Ca2VWO6 (C2/m, No. 12) by r²SCAN+U → hole band mass in a direction inclined at 10° to [001] 3.0 m_e, b-axis hole effective mass 3.9 m_e, hole eff. mass (10° from bc-plane normal) 4.9 m_e
C14H11ClN2O (P-1) by r²SCAN+SOC → VB spin splitting 0.00 meV, coefficient α of the SOC-induced valence-band spin splitting 0.00 eV Å, conduction-band spin splitting 0.00 meV, conduction band spin splitting parameter αc 0.00 eV Å
BaSc2As2 (I4/mmm, No. 139) by r²SCAN+rVV10 → number of electrons in occupied 5p states per Ba atom 6.0, centroid of the occupied Ba 5p PDOS (EF = 0) -14.40 eV, number of electrons in occupied 3d states per Sc atom 1.9, centroid of the occupied Sc 3d PDOS (EF = 0) -2.10 eV, number of electrons in occupied 4s states per As atom 1.7, centroid of the occupied As 4s PDOS (EF = 0) -11.06 eV
ThCu2Si2 (I4/mmm, No. 139) by r2SCAN → density of states at the Fermi level 0.27 per eV per atom
LiTl2PaSe4 (P2/m, No. 10) by r²SCAN+rVV10 → volume 27.4 Å^3/atom
VIr2Zn (P4/mmm, No. 123) by r2SCAN → average atomic basin volume of vanadium from Bader analysis 8.5 Å3, average atomic basin volume of iridium from Bader analysis 18.0 Å3, average atomic basin volume of zinc from Bader analysis 10.2 Å3
ZrAuGe (Pnma, No. 62) by r2SCAN → volume-specific absorption cross-section σ_abs/V of a small sphere in H₂O (400–700 nm) 12 μm²/μm³, volume-specific absorption cross-section σ_abs/V of a small sphere in H₂O (700–1350 nm) 4.7 μm²/μm³
Bi3Sb (Pmm2) by r²SCAN+rVV10 → number of electrons in occupied 6s states per Bi atom 1.9, centroid of the occupied Bi 6s PDOS (EF = 0) -10.94 eV, number of electrons in occupied 6p states per Bi atom 3.1, centroid of the occupied Bi 6p PDOS (EF = 0) -2.78 eV, number of electrons in occupied 5s states per Sb atom 1.8, centroid of the occupied Sb 5s PDOS (EF = 0) -9.04 eV
Y3Ni2Si3 (Cmcm, No. 63) by r2SCAN → spectral position of the reflectivity minimum 440 nm, reflectance at the dip minimum 41 %
Sc4CoRh3 (Pmmm, No. 47) by r2SCAN → modulus of rigidity 62.2 GPa, Young's modulus of elasticity 162 GPa, Poisson's ratio (μ) 0.30, mass per unit volume 6.95 g/cc, B 135 GPa, A^U 0.02
Ca2Sb2O2Se3 (C2/m, No. 12) by r²SCAN+SOC → VB spin splitting 0.00 meV, coefficient α of the SOC-induced valence-band spin splitting 0.00 eV Å, conduction-band spin splitting 0.00 meV, conduction band spin splitting parameter αc 0.00 eV Å
SrCa2LaCo (P4/mmm, No. 123) by r2SCAN → volume-specific absorption cross-section σ_abs/V of a small sphere in H₂O (400–700 nm) 30 μm²/μm³, volume-specific absorption cross-section σ_abs/V of a small sphere in H₂O (700–1350 nm) 8.3 μm²/μm³
MgMn3Rh3P4 (P-6m2) by r2SCAN → density of states at the Fermi level 0.42 per eV per atom
MnNi4Zn (C2/m, No. 12) by r2SCAN (remark: metallic, and in good metals electrons carry most of the heat) → K/G 2.46, longitudinal wave speed cL 5.61 km s⁻¹, shear wave velocity 2.88 km s⁻¹, average elastic wave velocity vm 3.22 km s⁻¹, θD 427 K, glass limit of κ_lat 1.3 W/m-K
ScTi3Fe8 (R3m, No. 160) by r2SCAN → modulus of rigidity 85.6 GPa, Young's modulus of elasticity 213 GPa, Poisson's ratio (μ) 0.24, mass per unit volume 6.45 g/cc, B 137 GPa, A^U 0.15
NiIrSe6 (P-1, No. 2) by r²SCAN shifted to the HSE06 gap → refractive index at 589 nm at 36° to the c axis 3.16, refractive index at 589 nm in a direction 17° from the a axis 4.31, RI at 589 nm (vibration direction 19° from b) 4.41
Li3Cu4CrO8 (C2/m, No. 12) by r²SCAN+U → heat of formation -1.40 eV/atom
Ti6VSb2 (P-62m, No. 189) by r2SCAN → EFG tensor eigenvalue Vzz for V 2.72 ×10²¹ V/m², asymmetry parameter η of the V EFG tensor 0.00, V NQCC (absolute value) 3.42 MHz, highest zero-field quadrupole resonance frequency of the V nuclei 0.733 MHz, EFG tensor eigenvalue Vzz for Sb 5.83 ×10²¹ V/m², asymmetry parameter η of the Sb EFG tensor 0.00
Ga4SiSe7 (Pc, No. 7) by r²SCAN+rVV10 → electron effective mass for density of states calculations 0.34 m_e, effective density of states at the conduction band edge at 300 K 5e+18 cm⁻³, energy of the next conduction band above the lowest one 0.10 eV, hole effective mass 2.1 m_e, mdh* 3.0 m_e, valence-band effective DOS at 300 K 1.3e+20 cm⁻³
CsBiSe2 (R-3m, No. 166) by r²SCAN+rVV10 shifted to the HSE06 gap → theoretical absorption onset energy minus bandgap 0.60 eV, direct absorption onset at α = 10 μm⁻¹ 2.49 eV, optical absorption coefficient for vertical transitions at a wavelength of 589 nm 0.19 per μm, theoretical maximum power conversion efficiency of a 0.5 μm thick solar cell from direct absorption 13.0 %
RbKVSe2S (C2/m, No. 12) by r²SCAN+rVV10 → number of electrons in occupied 4p states per Se atom 4.9, barycentre of the filled part of the Se 4p band referenced to the valence band edge Ev -2.18 eV, number of electrons in occupied 3p states per S atom 4.7, barycentre of the filled part of the S 3p band referenced to the valence band edge Ev -3.40 eV
Nb3RuPt2 (Pmma, No. 51) by r2SCAN → number of electrons in occupied 4d states per Nb atom 4.2, centroid of the occupied Nb 4d PDOS (EF = 0) -2.51 eV, number of electrons in occupied 4d states per Ru atom 7.2, centroid of the occupied Ru 4d PDOS (EF = 0) -2.50 eV, number of electrons in occupied 5d states per Pt atom 8.8, centroid of the occupied Pt 5d PDOS (EF = 0) -4.13 eV
SrAu2Zn (R-3m, No. 166) by r2SCAN → unscreened Drude plasma energy 5.99 eV, smallest eigenvalue of the unscreened plasma frequency tensor 3.44 eV, lowest-energy plasmon 7.65 eV, plasmonic quality factor −ε1/ε2 at 633 nm 1.2, solar absorptance αs (opaque) 32 %, luminous transmittance of a 10 nm thick film 42 %
FeIrP (F-43m, No. 216) by r2SCAN → largest magnetic moment from the spin density integrated over an atomic sphere 2.03 μ_B